Calculated properties

Pd7Se2 (001) (P2_1/c)/HgF2 (100) (Fm-3m) | r2SCAN+rVV10 | shortest nearest-neighbor distance across the interface 2.14 angstrom | interface dipole Δ -2.52 eV
InAs/AlAsSb (75% Sb) interface, strained to AlAs0.25Sb0.75 (001) | HSE06 with spin–orbit coupling | conduction-band offset (AlAs0.25Sb0.75 minus InAs) 1.23 eV | valence-band offset (InAs minus AlAs0.25Sb0.75) -0.0662 eV | computed band gap of InAs 0.307 eV | computed band gap of AlAs0.25Sb0.75 1.47 eV
AgPt on an a-Al2O3 substrate | DFT (r2SCAN) (remark: a learned potential made the glass; this method failed a lab check: effective work function on HfO₂) | effective work function 4.36 eV
Rh (100) (Fm-3m)/Cu3TaTe4 (100) (P-43m) | r2SCAN+rVV10 | shortest nearest-neighbor distance across the interface 2.57 angstrom | interface dipole Δ 0.629 eV
Zn2SnO4 (010) (Imma) [spinel (110)]/ZnGa2O4 (110) (Fd-3m) | r2SCAN+rVV10 | work of separation per unit area 1.90 J/m² | shortest nearest-neighbor distance across the interface 1.91 angstrom | interface dipole Δ 0.184 eV
ZrO2 (100) (P4_2/nmc)/ZnS (100) (F-43m) | r2SCAN+rVV10 | work of separation per unit area 1.09 J/m² | shortest nearest-neighbor distance across the interface 1.94 angstrom | interface dipole Δ -1.18 eV
a-Ta0.9Zr0.1O1.49N0.64/4H-SiC | dielectric-dependent PBE0 (remark: a learned potential made the glass) | computed Eg (insulator) 3.83 eV
Pm-3m BaZrO3(100) on Pm-3m SrZrO3(100) | r2SCAN+rVV10 | work of separation per unit area 2.76 J/m² | shortest nearest-neighbor distance across the interface 2.06 angstrom | interface dipole Δ 0.891 eV
CaO (100) (Fm-3m)/YN (100) (Fm-3m), coincidence cell 2 | r2SCAN+rVV10 with HSE06 band edges | valence-band offset (CaO minus YN) -1.88 eV | conduction-band offset (CaO minus YN) 2.36 eV
YHf2Ga9 [P4/mmm] | DFT (r2SCAN) | computed bandgap 0.00 eV
Ti2AlC (0001) (P6_3/mmc)/In4Sn3O12 (001) (P-1) | r2SCAN+rVV10 (remark: this method failed a lab check: work of separation) | work of separation per unit area 4.91 J/m²
ZrO2 (100) (Pca2_1)/GeF2 (100) (P2_12_12_1) | r2SCAN+rVV10 with HSE06 band edges | valence-band offset (ZrO2 minus GeF2) -1.69 eV | conduction-band offset (ZrO2 minus GeF2) -1.33 eV